formula & symmetry & case & theory & result \\
\hline
tantalum chromium tungsten nitride Ta₄CrW₃N₄ & I4mm & (001) plane strained biaxially by -1.5% & PBEsol+DMFT & largest paramagnetic-state d-shell local moment at long times 0.125 Bohr magnetons; maximum short-time (τ = 0) d-shell moment 1.842 Bohr magnetons; quasiparticle mass enhancement factor m*/m_b 1.061 \\
W₂Ru₂Cu₃Ni intermetallic & Cmmm & - & GGA-PBEsol & average DOS within approximately ±0.4 eV of the Fermi level 0.748 states/eV per atom; ΔE vs. Fmmm order -3.367 meV/atom \\